Simulation summary

At the DFT (r2SCAN) level, an yttrium atom occupying a tin lattice site (Y_Sn) in yuanjiangite (AuSn) (doped with 25% yttrium) shows a lattice constant a of 4.421 Å, a lattice constant c of 5.543 Å, a mean distance from the doped site to its 6 nearest neighbours of 2.924 Å and a change in volume per atom of 1.962 %.

At the DFT (r2SCAN) level, TiNb₂WC₂ (space group Pm) shows a lattice constant a of 4.869 Å, a lattice constant b of 3.071 Å and a lattice constant c of 10.68 Å.